Simulation summary

With hybrid DFT (HSE06), we obtain for Cu3AuTiS4 (P-43m) a volume of 18.8 Å³/atom.